DFT results

InK4Br5 (space group I4/m) was studied in DFT (PBEsol), where its bulk elastic modulus equals 17 GPa. Ga3AlP2Sb2 (space group C2) ((100) plane strained biaxially by -3%, remaining dimensions unchanged) was studied in CAM-B3LYP, where its theoretical band gap equals 4.19 eV. L12 Zn3Nb was studied in HISS, where its density of states within about 0.2 eV of the Fermi energy equals 0.294 states/eV per atom and its average Fermi velocity equals 6.488 10⁵ m/s. TaNa3S4 (space group I-42m) was studied in vdW-DF-cx, where its cell volume per atom equals 28.3 Å³ per atom. Within r2SCAN meta-GGA, HfNb2Mo (space group Cmmm) is found to have a density of states within about 0.4 eV of the Fermi energy of 1.112 states/eV per atom. CdMgK2P2 (space group P-4m2) was studied in r2SCAN meta-GGA (remark: without LO-TO splitting), where its highest phonon wavenumber at q = 0 (without LO–TO splitting) equals 303 cm⁻¹. Ag2CoSnS4 (space group I-42m) (+0.8% biaxial strain in the (100) plane) was studied in r2SCAN meta-GGA, where its cell volume per atom equals 22.6 Å³ per atom. Within r2SCAN meta-GGA, Cd4BeSe5 (space group R3m) is found to have a density ρ of 5.350 g cm⁻³, an average distance from each atom to its closest neighbor of 2.526 Å, a length of lattice vector a of 4.193 Å, a cell length c of 52.20 Å and an average distance from the Be site to its 4 nearest neighbors of 2.420 Å. HfSSe (space group C2/m) was studied in optPBE-vdW, where its lowest optical phonon frequency at Γ (imaginary shown as negative) equals 51.12 cm⁻¹. Within GFN1-xTB (tight binding), Ga6N5As (space group P31m) is found to have a second-order elastic constant C44 of 37.80 GPa, a ν (Hill average) of 0.269, a Vickers hardness (empirical model) of 6.983 GPa, a polycrystalline longitudinal elastic wave velocity vl of 5.187 km/s, a speed of sound (shear waves, polycrystal) of 2.917 km/s and a Debye temperature ΘD from the average sound velocity of 397.7 K. Within DFT (PBEsol), ZnPbSn2P3Sb (space group P1) (-1% biaxial strain in the (100) plane) is found to have a strain energy of 0.663 meV atom⁻¹ and a mean in-plane normal stress in the tension-positive convention of -0.403 GPa. Ba2SnO4 (space group Fddd) was studied in r2SCAN meta-GGA (remark: doubtful), where its hole eff. mass (directional harmonic avg.) equals 2.057 mₑ. Within SevenNet-l3i5 (machine-learned potential), GaInZn2 (space group P4/mmm) is found to have a formation enthalpy of 0.10 eV atom⁻¹. Within r2SCAN meta-GGA, Al2AsSb (space group R3m) is found to have a length of lattice vector a of 4.192 Å, a cell length c of 20.59 Å, a density ρ of 3.983 g cm⁻³, an average distance from each atom to its closest neighbor of 2.519 Å, a distance from arsenic to the closest atom in its first coordination shell of 2.464 Å and a maximum first-shell bond length around arsenic of 2.532 Å. Within WC, FrLuSe2 (space group P63/mmc) is found to have a theoretical band gap of 1.72 eV. TiSn3SSe7 (space group P3m1) was studied in SCAN (remark: doubtful: it includes the strain energy of another functional's geometry), where its formation enthalpy equals -0.56 eV atom⁻¹. Within DFT (PBEsol), MgRaSbH (space group P3m1) is found to have an ε(0) of 15.1. AlMo (space group P4/nmm) was studied in r²SCAN-L, where its cell volume per atom equals 15.2 Å³ per atom. Sr2KO6I (space group R-3) ((11-20) plane strained biaxially by +1.5%, remaining dimensions unchanged) was studied in DFT (PBEsol), where its theoretical band gap equals 2.62 eV. Hf4N (space group Pm-3m) (-2.25% uniaxial strain parallel to [001]) was studied in DFT (PBEsol) (remark: without LO-TO splitting), where its highest phonon wavenumber at q = 0 (without LO–TO splitting) equals 566 cm⁻¹. Al2BP2As (space group I-4m2) (+2% uniaxial strain along [100], other dimensions held) was studied in HSE06 hybrid DFT, where its theoretical direct band gap equals 1.506 eV. Within AM05, Cs2Rb2Br3I (space group Cmmm) is found to have an enthalpy of mixing ΔH_mix from the Cmmm end members Rb4Br3I and Cs4Br3I of 4.676 meV atom⁻¹. Ag2SiS3 (space group Cmc21) was studied in PBEsol+D3, where its hole eff. mass (directional harmonic avg.) equals 0.759 mₑ. Within PBEsol+U, NiMg2O3 (space group Immm) is found to have a maximum atom-resolved spin moment of 1.748 μB.